{"compound": "hexagonal K3Ta3Si2O13", "space_group": "P-62m", "expt.": "K3Ta3Si2O13 (phase not stated): band gap = 4.1 eV (powder)", "method": "HSE06", "calculated band gap [eV]": 4.61}
{"compound": "Co3Pt", "space_group": "Pm-3m", "method": "r2SCAN", "volume per atom [Å3/atom]": 12.2}